Simulation summary

Calculations on Be₄Na₁₀Si₄O₁₇ (space group P-43m) with HSE06 yield an electronic dielectric constant of 2.40, a refractive index of 1.55, a refractive index anisotropy (Δn) of 0.000, a normal-incidence reflectivity from ε_∞ of 0.047 and an optical polarizability of 29.1 Å³ per formula unit.
With r2SCAN, we obtain for In₃O₃N (space group R-3m) an rms displacement of In along c at 298 K of 0.067 Å, an rms vibrational amplitude of indium in a direction perpendicular to c at 298 K of 0.070 Å, an rms displacement of O along c at 298 K of 0.079 Å, an rms vibrational amplitude of oxygen in a direction perpendicular to c at 298 K of 0.077 Å, an rms displacement of N along c at 298 K of 0.068 Å and an rms vibrational amplitude of nitrogen in a direction perpendicular to c at 298 K of 0.075 Å.
Calculations on holes in the valence band of K₂P₂S₆ (space group Immm) with HSE06 + spin-orbit coupling yield a S (600 K, doping 1e+18 cm⁻³) of 683 μV K⁻¹, a S (600 K, doping 1e+19 cm⁻³) of 485 μV K⁻¹, a S (600 K, doping 1e+20 cm⁻³) of 287 μV K⁻¹ and a S (600 K, doping 1e+21 cm⁻³) of 100 μV K⁻¹.
With r2SCAN+rVV10, we obtain for HfP₂Se₆ (space group R3) (T = 600 K) a median v_g of heat-carrying phonons along the direction of lowest κ of 1.2 km/s and a median τ of heat-carrying phonons along the direction of lowest κ of 23 ps.